First-principles data

When Ba2PbWO6 (space group I4/m, tetragonal) is calculated with RPBE, the orientationally averaged effective hole mass (harmonic average) is 0.423 m_e.

When KLuS2 (space group R-3m, rhombohedral) (+3% (10-10) biaxial strain, out-of-plane dimension fixed) is calculated with DFT (r2SCAN), the ε(0) is 12.2.

When Pd2Au3Bi2Si3 (space group P2/m, monoclinic) is calculated with PET-OMat-S (machine-learned potential) (remark: doubtful: it relaxed to a cell whose proportions differ from the given one's by over 8%), the E_f is -0.05 eV atom⁻¹.

We ran r2SCAN+D4 on ordered In0.75Ga0.25Se0.75S0.25 (space group P3m1, trigonal) (ε_biax = -3% in the (0001) plane) and found that its calculated band gap Eg is 1.47 eV.

When ordered Sn0.125Si0.375Ge0.5 (space group Cm, monoclinic) (ε_biax = +1.6% in the (001) plane) is calculated with DFT (LDA) (remark: doubtful: the gap is so narrow that the bands may be crossed or inverted), the calculated band gap Eg is 0.12 eV.

When ordered Ti0.5Zr0.5S2 (space group P3m1, trigonal) (-1.5% axial strain in the [11-20] direction) is calculated with PBE+D3(BJ), the average lateral strain is 0.278 %.

We ran MACE-MPA-0 (machine-learned potential) on Zr2TiSiO8 (space group I-4m2, tetragonal) (ε_biax = +1% in the (001) plane) and found that its strain-induced change in total energy is 2.299 meV per atom and its mean biaxial stress (tension positive) is 2.990 GPa.

We ran DFT (PBE) on MgSnV2O8 (space group Amm2, orthorhombic) and found that its cell volume per atom is 12.5 Å3/atom.